(11$\bar{2}$0) rhombohedral GaNTi$_6$ surface (R$\bar{3}$), film thickness 3.8 Å by GGA-PBEsol -> surface energy γ 2.2 J m-2
TaVO5 (P4/n), (100) surface, 13.6 Å film by SevenNet-0 (machine-learned potential) -> surface energy γ 0.6 J m-2
(010) monoclinic MgO$_4$SnZn$_2$ surface (Cm), film thickness 5.0 Å by SG4 (remark: doubtful: it includes the strain energy of another functional's geometry) -> surface energy γ 0.6 J m-2
(100) tetragonal PdSi$_3$Sr surface (I4mm), film thickness 4.3 Å by HSEsol (remark: doubtful: it includes the strain energy of another functional's geometry) -> surface energy γ 1.1 J m-2
(11$\bar{2}$0) hexagonal AsNaRb$_2$ surface (P6$_3$/mmc), film thickness 10.8 Å by LDA (remark: doubtful: it includes the strain energy of another functional's geometry) -> surface energy γ 0.3 J m-2
(101) tetragonal Hf$_5$NiRu$_4$ surface (P4/mmm), film thickness 12.5 Å by HISS (remark: doubtful: it includes the strain energy of another functional's geometry) -> surface energy γ 2.9 J m-2
W2Mo2Co (Cm), (010) surface, 6.3 Å film by EAM (force field) -> surface energy γ 2.7 J m-2
(10$\bar{1}$0) trigonal NiPd$_2$Sc$_3$ surface (P$\bar{3}$m1), film thickness 7.9 Å by SG4 (remark: doubtful: it includes the strain energy of another functional's geometry) -> surface energy γ 1.6 J m-2
(010) orthorhombic Mo$_2$Nb$_2$Si$_{10}$Ta surface (Fmmm), film thickness 8.0 Å by optB88-vdW (remark: doubtful: it includes the strain energy of another functional's geometry) -> surface energy γ 1.9 J m-2
(100) monoclinic Al$_3$Cu$_4$Ir$_3$ surface (P2/m), film thickness 22.5 Å by r²SCAN (remark: doubtful: the cells may differ in a second way, such as a distortion that only some of them made, so their differences needn't come from the stated change) -> surface energy γ 1.9 J m-2
(11$\bar{2}$0) trigonal Br$_6$GeSbTl surface (P312), film thickness 10.7 Å by r²SCAN -> surface energy γ 0.1 J m-2
(010) orthorhombic Co$_2$CuF$_8$Sr surface (Cmmm), film thickness 3.6 Å by r2SCAN+rVV10 (remark: doubtful: the run may have ended in a false, metastable or unconverged electronic or spin state) -> surface energy γ 0.6 J m-2
RhPd4Zn5 (P4/mmm), (101) surface, 8.9 Å film by HISS (remark: doubtful: it includes the strain energy of another functional's geometry) -> surface energy γ 1.8 J m-2
(101) tetragonal Ba$_4$Ca$_5$Sr$_4$ surface (I4/m), film thickness 16.5 Å by PET-OMat-S (machine-learned potential) -> surface energy γ 0.4 J m-2
(10$\bar{1}$0) trigonal Pb$_6$STe$_5$ surface (P$\bar{3}$m1), film thickness 11.7 Å by LDA (remark: doubtful: it includes the strain energy of another functional's geometry) -> surface energy γ 0.6 J m-2
(001) orthorhombic Ge$_6$MoNb$_2$ surface (C222), film thickness 13.4 Å by OFR2 (remark: doubtful: it includes the strain energy of another functional's geometry) -> surface energy γ 1.7 J m-2